Calculated properties

* amorphous In-Zn oxide (In:Zn = 1:5), Zn atom (bonded to 4 O at 1.91 to 2.04 Å) (the higher in coupling of 2 such), defect-free, quenched sample 3: r²SCAN with semicore states (remark: such values missed their lab check; a learned potential made the glass) quadrupole coupling C_Q of ⁶⁷Zn 23.6 MHz
* non-crystalline In-Zn oxide of metal composition In:Zn = 1:2, Zn atom (bonded to 4 O; 3.74 Å from the defect) at an O vacancy holding two H (charge 0; as two H on metals; the missing O was bonded to 1 In and 3 Zn; nearest metals Zn at 1.9 Å, Zn at 2.0 Å, In at 2.1 Å, Zn at 2.7 Å and Zn at 2.9 Å): HSE06 on r²SCAN geometries (remark: such values missed their lab check; a learned potential made the glass) quadrupole coupling C_Q of ⁶⁷Zn 17.4 MHz
* non-crystalline Ga-Zn oxide of metal composition Ga:Zn = 1:5, Zn atom (bonded to 4 O; 3.53 Å from the defect) at an O vacancy (charge +2; the missing O was bonded to 2 Ga and 1 Zn; nearest metals Ga at 1.9 Å, Zn at 2.2 Å, Zn at 3.3 Å, Zn at 3.5 Å and Zn at 3.5 Å): LAK on r²SCAN geometries (remark: such values missed their lab check; a learned potential made the glass; includes a lasting rearrangement of the glass; the sign means little, as η is near 1) quadrupole coupling C_Q of ⁶⁷Zn -22.1 MHz
* non-crystalline Ga-Zn oxide of metal composition Ga:Zn = 1:2, Zn atom (bonded to 4 O; 3.54 Å from the defect) at interstitial H (charge -1; as a hydroxyl; nearest metals Ga at 2.5 Å, Zn at 2.6 Å, Zn at 2.7 Å, Zn at 2.8 Å and Ga at 2.8 Å): r2SCAN (remark: such values missed their lab check; a learned potential made the glass; metals trap two of the electrons, and in HSE06 such forms are almost never as stable as charge +1; the sign means little, as η is near 1) quadrupole coupling C_Q of ⁶⁷Zn -18.3 MHz, field-gradient asymmetry η 0.96
* amorphous In-Zn oxide (In:Zn = 1:3), Zn atom (bonded to 4 O at 1.95 to 2.01 Å) (the higher in coupling of 2 such), defect-free, quenched sample 5: LAK on r²SCAN geometries (remark: such values missed their lab check; a learned potential made the glass) quadrupole coupling C_Q of ⁶⁷Zn 18.0 MHz